Task: estimate the optB88-vdW result for half-Heusler HfNiSn [F-43m] (-4.5% uniaxial strain along [111], other dimensions held).
Answer: strain energy per atom 28.08 meV/atom and uniaxial stress (tension positive) -10.97 GPa

Task: estimate the PBE0 result for pre-perovskite PbTiO3 [I4/m] (-2.25% biaxial strain in the (110) plane).
Answer: calculated energy gap 4.49 eV

Q: What does r2SCAN meta-GGA give for La2 Mg1 O6 W1 [R-3, rhombohedral] (ε_biax = +3.6% in the (11-20) plane)?
A: The strain energy per atom is 22.64 meV/atom and the average in-plane stress (σxx + σyy)/2 (tensile > 0) is 4.042 GPa.

Task: estimate the PET-OMat-S+D3(BJ) (machine-learned potential) result for ordered Hf0.5Zr0.5S2 [P-3m1, trigonal] (uniaxial strain ∥ [1-100]: -2.4%).
Answer: strain energy per atom 4.859 meV/atom and uniaxial stress (tension positive) -3.097 GPa

Q: What does revPBE give for LaBrCl2 [Pm] (remark: doubtful: it includes the strain energy of another functional's geometry)?
A: The E_form is -2.20 eV atom⁻¹.

Q: What does HSE06@PBE give for Cd5Se2Te3 [Cm]?
A: The calculated lowest direct bandgap is 1.184 eV.

Q: What does DFT (PBEsol) give for ordered Zr0.5Ti0.5SnS4 [C2/m, monoclinic] (ε_biax = -2.4% in the (001) plane)?
A: The strain energy per atom is 9.019 meV/atom and the average in-plane stress (σxx + σyy)/2 (tensile > 0) is -2.599 GPa.

Task: estimate the DFT (PBE) result for niobium(V) oxide (Nb2O5) [I4/mmm, tetragonal] (at 5 GPa).
Answer: length of lattice vector a 5.238 angstrom, c lattice constant 9.412 angstrom, ρ_calc 3.418 g/cm^3, average distance from each atom to its closest neighbor 1.895 angstrom and average of the 5 shortest interatomic distances from the Nb site 1.905 angstrom
Experiment gives Nb2O5 (phase not stated) at ambient pressure a density of 4.47 g/cm³.

Task: estimate the MACE-MPA-0 (machine-learned potential) result for ordered HgS0.5Se0.5 [P-4m2, tetragonal] (ε_biax = +1% in the (001) plane) (remark: without LO-TO splitting).
Answer: highest optical phonon frequency at Γ 198 cm^-1

Task: estimate the PET-MAD-S 1.6 (machine-learned potential) result for ordered Cd0.5Hg0.5S0.5Se0.5 [R3m, rhombohedral].
Answer: lowest optical phonon frequency at Γ (imaginary shown as negative) 28.27 cm^-1

Q: What does DFT-LDA give for ordered Sn0.5Ge0.1Si0.4 [Imm2, orthorhombic]?
A: The E_form is 0.11 eV atom⁻¹.

Q: What does r2SCAN meta-GGA give for Ga2 N3 Sc1 [Imm2, orthorhombic]?
A: The lowest optical phonon frequency at Γ (imaginary shown as negative) is 170.3 cm^-1, the mean clamped-ion dielectric constant is 5.882 and the orientationally averaged refractive index in the long-wavelength limit is 2.425.